Computed values

HSE06+D3 predicts that CuS₇SiY₃ (space group P6₃, no. 173) has a volume of 19.0 Å³/atom.
r2SCAN with the gap of HSE06, with independent particles predicts that MoO₁₂P₃Ti (space group R3c, no. 161) has a k_film(633 nm) of 0.40 and a n_film(633 nm) of 1.92.